{"formula": "Ca2AsPS6", "sg": "R3", "case": "+0.5% biaxial strain in the (0001) plane", "xc": "r2SCAN+D3(BJ)", "lowest zone-centre optic mode frequency (negative when imaginary) [cm^-1]": 40.68}
{"formula": "cubic lithium copper phosphide (Li2CuP)", "sg": "F-43m, no. 216", "xc": "r2SCAN+D4", "hole effective mass m_h* harmonically averaged over directions [m0]": 0.256}
{"formula": "6H-silicon carbide", "case": "+3% biaxial strain parallel to (11-20), zero out-of-plane strain", "xc": "GFN1-xTB (tight binding)", "strain-induced change in total energy [meV per atom]": 30.30, "half-trace of the in-plane stress tensor (compression negative) [GPa]": 13.47}
{"formula": "cubic Cr-Ir compound CrIr3", "sg": "Pm-3m, no. 221", "case": "+1.5% biaxial strain parallel to (110), zero out-of-plane strain", "xc": "v2-sregTM", "net magnetization [μB per atom]": 0.3}
{"formula": "CaNbNO2", "sg": "P4mm", "xc": "HSE06", "calculated direct gap E_g,dir [eV]": 3.350}
{"formula": "tetragonal IrO2 (iridium oxide)", "sg": "P4_2/mnm, no. 136", "case": "-2% uniaxial deformation along [100]", "xc": "PET-OMAD-S (machine-learned potential)", "strain-induced change in total energy [meV per atom]": 1.131, "longitudinal stress in uniaxial tension (+) or compression (−) [GPa]": -1.610}
{"formula": "tetragonal Au-Pd compound Au6Pd", "sg": "P4/mmm, no. 123", "xc": "r2SCAN+rVV10", "E_form [eV per atom]": 0.0}
{"formula": "cubic Ta-Pt-Ag compound Ta6PtAg", "sg": "Pm-3, no. 200", "xc": "PBEsol", "remark": "doubtful", "electron-phonon resistivity at 300 K [micro-ohm cm]": 177}
{"formula": "ZrTiTe4", "sg": "P2/m", "case": "+2.4% biaxial strain in the (100) plane, other dimensions held", "xc": "LDA", "DOS near E_F (about ±0.2 eV) [states/eV per atom]": 0.358, "strain-induced change in total energy [meV per atom]": 10.16, "half-trace of the in-plane stress tensor (compression negative) [GPa]": 2.444}
{"formula": "MoSi2-type PdTi2", "sg": "I4/mmm, no. 139", "xc": "MS-B86bl", "DOS near E_F (about ±0.2 eV) [states/eV per atom]": 0.595, "Fermi velocity averaged over the Fermi surface [10⁵ m/s]": 4.379}
{"formula": "TiPt2Ni", "sg": "P4/mmm", "xc": "PBEsol", "atomic volume [Å³/atom]": 14}
{"formula": "Ga2Al5P7", "sg": "Imm2", "xc": "r²SCAN", "hole effective mass m_h* harmonically averaged over directions [m0]": 0.372}
{"formula": "rhombohedral InLiSeTe", "sg": "R3m, no. 160", "xc": "r²SCAN", "atomic volume [Å³/atom]": 30}
{"formula": "orthorhombic ordered Sn0.6Si0.4", "sg": "Imm2, no. 44", "xc": "SevenNet-l3i5 (machine-learned potential)", "remark": "without LO-TO splitting", "maximum zone-center phonon frequency (no LO-TO splitting) [cm^-1]": 403}
{"formula": "orthorhombic GaIn2Ir3Hf3Mg3", "sg": "Imm2, no. 44", "xc": "r²SCAN", "max. Γ phonon freq. (computed cell) [cm^-1]": 322.3, "alloy formation enthalpy from the F-43m parent compounds MgHfIrIn and MgHfIrGa [meV per atom]": 2.468}
{"formula": "orthorhombic lanthanum iridium boride (LaIr2B2)", "sg": "Fddd, no. 70", "xc": "LDA", "DOS near E_F (about ±0.2 eV) [states/eV per atom]": 0.429}
{"formula": "HfTa2W3", "sg": "Cmm2", "xc": "PBEsol", "bulk modulus K [GPa]": 227}
{"formula": "tetragonal GeSe2 (germanium diselenide)", "sg": "I-42d, no. 122", "case": "+3% biaxial strain parallel to (110), zero out-of-plane strain", "xc": "r2SCAN+D3(BJ)-ATM", "one-third of the trace of the high-frequency dielectric tensor": 6.224, "directionally averaged long-wavelength refractive index": 2.495, "measured": "unstrained GeSe2 (phase not stated): refractive index 2.65 (at 589 nm, least principal value)"}
{"formula": "rhombohedral ordered Hg0.25Zn0.75Se0.25Te0.75", "sg": "R3m, no. 160", "case": "pressurized to 3 GPa", "xc": "PBEsol", "lowest zone-centre optic mode frequency (negative when imaginary) [cm^-1]": 16.56}
{"formula": "tetragonal MgNaBN2", "sg": "I-4m2, no. 119", "xc": "SevenNet-0 (machine-learned potential)", "E_form [eV per atom]": -0.7}
{"formula": "orthorhombic VW3CN", "sg": "Imm2, no. 44", "case": "+3% (010) biaxial strain", "xc": "PBEsol", "atomic volume [Å³/atom]": 12}
{"formula": "LiHgSBr", "sg": "P3m1", "xc": "HSE06", "calculated energy gap [eV]": 1.2}
{"formula": "PbCd2SSe2", "sg": "P-3m1", "xc": "PET-MAD-S 1.6 (machine-learned potential)", "E_form [eV per atom]": -0.7}
{"formula": "tetragonal Sc4In2YLaTe4", "sg": "I4mm, no. 107", "xc": "LDA", "atomic volume [Å³/atom]": 26}